Crystal & Theory & Remark & d_Mo–H of the adsorbed species [angstrom] & r_max(C–C), adsorbate-internal bonds [angstrom] & d_C–H of the adsorbed species [angstrom] & d_max(Mo-N) within the adsorbate [angstrom] & d_C–N of the adsorbed species [angstrom] & d_Mo–Cl of the adsorbed species [angstrom] \\
\hline
Mo((CH3)3CN)2(C2H4)Cl adsorbed on Mo(110) & rev-vdW-DF2 & some starts fell apart, so it may be short-lived & 2.11 & 1.54 & 1.14 & 1.97 & 1.47 & 2.50 \\